amorphous In-Ga-Zn oxide (In:Ga:Zn = 1:1:4), O atom (neighbours Ga at 1.87 Å (which has 4 O), Zn at 2.02 Å (4 O), Zn at 2.08 Å (4 O), Zn at 2.31 Å (4 O); 2.75 Å from the defect) at an O vacancy holding one H (charge +1; as H on metal; the missing O was bonded to 2 Ga and 1 Zn; nearest metals Zn at 1.9 Å, Ga at 1.9 Å, Ga at 1.9 Å, Ga at 3.2 Å and Ga at 3.4 Å)
functional: LAK on r²SCAN geometries
remark: such values missed their lab check; a learned potential made the glass
oxygen-17 quadrupolar coupling C_Q: -3.32 MHz
electric field gradient asymmetry parameter: 0.61

amorphous InGaZnO4 with a low mass density of 5.53 g cm⁻³, O atom (neighbours Ga at 1.91 Å (which has 4 O), Zn at 1.98 Å (4 O), Zn at 2.06 Å (4 O), In at 2.27 Å (5 O); 2.33 Å from the defect) at an O vacancy (charge +2; the missing O was bonded to 1 Ga and 2 Zn; nearest metals Zn at 2.2 Å, Ga at 2.3 Å, Zn at 2.5 Å, Zn at 3.1 Å and Ga at 3.7 Å)
functional: HSE06 on r²SCAN geometries
remark: such values missed their lab check; a learned potential made the glass; the sign means little, as η is near 1
oxygen-17 quadrupolar coupling C_Q: 1.79 MHz
electric field gradient asymmetry parameter: 0.97

amorphous phase of In-Ga-Zn-O with 1:3:2 cation stoichiometry, O atom (bonded to 2 In and 1 Ga at 1.87 to 2.07 Å), defect-free, quenched sample 7
functional: r2SCAN meta-GGA
remark: such values missed their lab check; a learned potential made the glass
oxygen-17 quadrupolar coupling C_Q: 5.26 MHz
electric field gradient asymmetry parameter: 0.17

amorphous In-Zn oxide (In:Zn = 1:1), O atom (bonded to 3 In and 1 Zn; 3.41 Å from the defect) at interstitial H (charge +1; as a hydroxyl; nearest metals Zn at 2.3 Å, Zn at 2.5 Å, In at 2.6 Å, Zn at 2.9 Å and In at 2.9 Å)
functional: r2SCAN meta-GGA
remark: such values missed their lab check; a learned potential made the glass
oxygen-17 quadrupolar coupling C_Q: -2.02 MHz
electric field gradient asymmetry parameter: 0.24

amorphous In-Ga-Zn oxide (In:Ga:Zn = 2:1:1), O atom (neighbours Ga at 1.83 Å (which has 4 O), Ga at 1.92 Å (4 O), Zn at 2.02 Å (4 O), Zn at 2.03 Å (4 O); 2.63 Å from the defect) at an O vacancy holding two H (charge 0; as two H on metals; the missing O was bonded to 2 Ga and 1 Zn; nearest metals Ga at 1.9 Å, Zn at 1.9 Å, Ga at 2.2 Å, Ga at 2.8 Å and In at 3.6 Å)
functional: r2SCAN meta-GGA
remark: such values missed their lab check; a learned potential made the glass; includes a lasting rearrangement of the glass
oxygen-17 quadrupolar coupling C_Q: 2.29 MHz
electric field gradient asymmetry parameter: 0.83

amorphous phase of In-Ga-Zn-O with 10:1:1 cation stoichiometry, O atom (bonded to 4 In; 3.04 Å from the defect) at an O vacancy holding one H (charge -1; as H on metal; the missing O was bonded to 3 In; nearest metals In at 2.1 Å, In at 2.1 Å, In at 3.1 Å, In at 3.6 Å and Ga at 3.7 Å)
functional: r2SCAN meta-GGA
remark: such values missed their lab check; a learned potential made the glass; it may ionize in a larger cell; metals trap two of the electrons, and in HSE06 such forms are almost never as stable as charge +1; includes a lasting rearrangement of the glass
oxygen-17 quadrupolar coupling C_Q: 1.68 MHz
electric field gradient asymmetry parameter: 0.44

amorphous phase of In-Ga-Zn-O with 2:2:1 cation stoichiometry, O atom (bonded to 3 Ga; 3.28 Å from the defect) at interstitial H (charge +1; as a hydroxyl; nearest metals Ga at 2.2 Å, Ga at 2.5 Å, Ga at 2.7 Å, In at 2.8 Å and Ga at 3.3 Å)
functional: LAK on r²SCAN geometries
remark: such values missed their lab check; a learned potential made the glass
oxygen-17 quadrupolar coupling C_Q: 4.14 MHz

amorphous Ga-Zn mixed oxide with a molar Ga-to-Zn ratio of 1:1, O atom (bonded to 2 Ga and 1 Zn; 2.69 Å from the defect) at an O vacancy (charge +2; the missing O was bonded to 2 Ga and 2 Zn; nearest metals Ga at 2.5 Å, Zn at 2.6 Å, Zn at 3.0 Å, Ga at 3.1 Å and Zn at 3.1 Å)
functional: r2SCAN meta-GGA
remark: such values missed their lab check; a learned potential made the glass
oxygen-17 quadrupolar coupling C_Q: 6.03 MHz
electric field gradient asymmetry parameter: 0.51

amorphous Ga2O3, O atom (bonded to 4 Ga; 2.91 Å from the defect) at interstitial H (charge +1; as a hydroxyl; nearest metals Ga at 2.3 Å, Ga at 2.6 Å, Ga at 2.7 Å, Ga at 2.8 Å and Ga at 2.9 Å)
functional: LAK on r²SCAN geometries
remark: such values missed their lab check; a learned potential made the glass; includes a lasting rearrangement of the glass
oxygen-17 quadrupolar coupling C_Q: 1.90 MHz

amorphous phase of In-Ga-Zn-O with 3:1:1 cation stoichiometry, O atom (bonded to 4 In; 2.69 Å from the defect) at an O vacancy (charge 0; the missing O was bonded to 2 In and 1 Zn; nearest metals In at 1.7 Å, Zn at 1.8 Å, In at 1.9 Å, In at 3.3 Å and Zn at 3.3 Å)
functional: r2SCAN meta-GGA
remark: such values missed their lab check; a learned potential made the glass; it may ionize in a larger cell; includes a lasting rearrangement of the glass
oxygen-17 quadrupolar coupling C_Q: 2.39 MHz
electric field gradient asymmetry parameter: 0.39

amorphous phase of In-Ga-Zn-O with 4:2:3 cation stoichiometry, O atom (bonded to 1 Ga and 2 Zn; 3.97 Å from the defect) at interstitial H (charge -1; as H on metal; nearest metals Zn at 1.8 Å, In at 1.9 Å, Zn at 3.0 Å, Zn at 3.1 Å and In at 3.2 Å)
functional: HSE06 on r²SCAN geometries
remark: such values missed their lab check; a learned potential made the glass; usually not the lowest form at this charge; the sign means little, as η is near 1
oxygen-17 quadrupolar coupling C_Q: -4.43 MHz

amorphous phase of In-Ga-Zn-O with 1:4:1 cation stoichiometry, O atom (bonded to 1 In and 2 Ga at 1.85 to 2.08 Å) (the higher in coupling of 2 such), defect-free, quenched sample 2
functional: LAK on r²SCAN geometries
remark: such values missed their lab check; a learned potential made the glass
oxygen-17 quadrupolar coupling C_Q: 6.35 MHz

amorphous phase of In-Ga-Zn-O with 1:2:1 cation stoichiometry, O atom (bonded to 1 In and 2 Ga; 3.08 Å from the defect) at an O vacancy holding two H (charge 0; as two H on metals; the missing O was bonded to 1 In, 2 Ga and 1 Zn; nearest metals Zn at 1.9 Å, Ga at 2.0 Å, In at 2.2 Å, Ga at 3.0 Å and Ga at 3.2 Å)
functional: LAK on r²SCAN geometries
remark: such values missed their lab check; a learned potential made the glass; includes a lasting rearrangement of the glass
oxygen-17 quadrupolar coupling C_Q: 5.38 MHz

amorphous phase of In-Ga-Zn-O with 5:1:3 cation stoichiometry, O atom (bonded to 3 In and 1 Zn at 2.08 to 2.35 Å), defect-free, quenched sample 2
functional: r²SCAN with semicore states
remark: such values missed their lab check; a learned potential made the glass; the sign means little, as η is near 1
oxygen-17 quadrupolar coupling C_Q: -2.67 MHz

amorphous phase of In-Ga-Zn-O with 2:1:2 cation stoichiometry, O atom (bonded to 4 In; 3.62 Å from the defect) at an O vacancy (charge +2; the missing O was bonded to 2 In, 1 Ga and 1 Zn; nearest metals Zn at 2.0 Å, Ga at 2.4 Å, In at 2.4 Å, In at 2.4 Å and Zn at 3.2 Å)
functional: LAK on r²SCAN geometries
remark: such values missed their lab check; a learned potential made the glass; includes a lasting rearrangement of the glass
oxygen-17 quadrupolar coupling C_Q: -0.64 MHz

amorphous Ga-Zn oxide (Ga:Zn = 1:2), O atom (bonded to 2 Ga and 2 Zn; 2.95 Å from the defect) at interstitial H (charge -1; as a hydroxyl; nearest metals Ga at 2.4 Å, Zn at 2.5 Å, Zn at 2.5 Å, Zn at 2.6 Å and Zn at 3.0 Å)
functional: LAK on r²SCAN geometries
remark: such values missed their lab check; a learned potential made the glass; it may ionize in a larger cell; metals trap two of the electrons, and in HSE06 such forms are almost never as stable as charge +1
oxygen-17 quadrupolar coupling C_Q: 2.32 MHz

amorphous phase of In-Ga-Zn-O with 5:1:6 cation stoichiometry, O atom (bonded to 1 Ga and 3 Zn; 3.57 Å from the defect) at an O vacancy holding one H (charge -1; as H on metal; the missing O was bonded to 1 In and 3 Zn; nearest metals Zn at 1.6 Å, Zn at 1.8 Å, In at 2.0 Å, Zn at 2.2 Å and Zn at 3.1 Å)
functional: r2SCAN meta-GGA
remark: such values missed their lab check; a learned potential made the glass; it may ionize in a larger cell; metals trap two of the electrons, and in HSE06 such forms are almost never as stable as charge +1
oxygen-17 quadrupolar coupling C_Q: -3.90 MHz
electric field gradient asymmetry parameter: 0.16

amorphous In-Ga mixed oxide with a molar In-to-Ga ratio of 1:1, O atom (bonded to 4 In; 3.72 Å from the defect) (the lower in coupling of 2 such) at interstitial H (charge -1; as a hydroxyl; nearest metals In at 2.7 Å, In at 2.7 Å, Ga at 2.9 Å, In at 3.0 Å and In at 3.0 Å)
functional: LAK on r²SCAN geometries
remark: such values missed their lab check; a learned potential made the glass; metals trap two of the electrons, and in HSE06 such forms are almost never as stable as charge +1
oxygen-17 quadrupolar coupling C_Q: -1.71 MHz

amorphous phase of In-Ga-Zn-O with 1:3:6 cation stoichiometry, O atom (bonded to 2 Ga and 1 Zn; 3.07 Å from the defect) at interstitial H (charge -1; as H on metal; nearest metals Zn at 1.7 Å, In at 1.9 Å, Zn at 2.8 Å, Zn at 2.9 Å and Zn at 3.2 Å)
functional: r2SCAN meta-GGA
remark: such values missed their lab check; a learned potential made the glass; usually not the lowest form at this charge
oxygen-17 quadrupolar coupling C_Q: 5.87 MHz
electric field gradient asymmetry parameter: 0.54

amorphous In2O3, O atom (bonded to 4 In; 3.08 Å from the defect) at an O vacancy (charge 0; the missing O was bonded to 4 In; nearest metals In at 1.6 Å, In at 1.8 Å, In at 2.2 Å, In at 2.5 Å and In at 3.6 Å)
functional: HSE06 on r²SCAN geometries
remark: such values missed their lab check; a learned potential made the glass
oxygen-17 quadrupolar coupling C_Q: -2.54 MHz

amorphous phase of In-Ga-Zn-O with 4:1:1 cation stoichiometry, O atom (bonded to 2 In, 1 Ga and 1 Zn at 2.05 to 2.23 Å), defect-free, quenched sample 4
functional: r²SCAN with semicore states
remark: such values missed their lab check; a learned potential made the glass
oxygen-17 quadrupolar coupling C_Q: 1.66 MHz